| formula | space group | system | theory | strain along the (001) plane normal [%] |
|---|---|---|---|---|
| TiHfCaBaO6 | I-4, #82 | -3% biaxial strain parallel to (001) | DFT-LDA | 2.214 |
| Pb2ZrTiO6 | I4mm | -2% biaxial strain in the (001) plane | DFT (PBEsol) | 4.156 |
| CuSe | P4/nmm, #129 | +0.8% biaxial strain parallel to (001) | PBE+D3(BJ) | -0.698 |
| Ti7C3N4 | I4mm, #107 | +3% biaxial strain parallel to (001) | DFT (PBEsol) | -1.247 |
| ScLuO2Br2 | P4mm, #99 | -3.6% biaxial strain parallel to (001) | PBE+D3(BJ) | 3.071 |
| Ga3AsSb2 | I-4m2, #119 | +1.5% biaxial strain parallel to (001) | DFT-LDA | -1.487 |
| stannite-type SnZnCu2Se4 | - | +0.8% biaxial strain parallel to (001) | DFT (PBEsol) | -1.039 |
| AgNaSe | P4/nmm, #129 | -0.75% biaxial strain parallel to (001) | DFT-LDA | 0.696 |
| Ti2LaKO6 | P4/mmm, #123 | +1.2% biaxial strain parallel to (001) | DFT (PBEsol) | -0.795 |
| CuLi3O3 | P42/mnm, #136 | -3% biaxial strain parallel to (001) | DFT (PBE) | 2.917 |
| Al3As2Sb | I-4m2, #119 | +2% biaxial strain parallel to (001) | DFT (PBE) | -1.952 |
| HfZrO4 | P-4m2 | +2.4% biaxial strain in the (001) plane | DFT (PBEsol) | -0.893 |
| Hf2N | P42/mnm, #136 | +0.75% biaxial strain parallel to (001) | DFT (PBEsol) | -0.384 |
| TiYGe | P4/nmm, #129 | +2.4% biaxial strain parallel to (001) | DFT (PBEsol) | -1.540 |
| B3Al2Sb5 | I-4m2, #119 | -1% biaxial strain parallel to (001) | DFT (PBE) | 0.687 |
| CuAgTi2 | P4mm, #99 | -0.75% biaxial strain parallel to (001) | DFT (PBE) | 1.055 |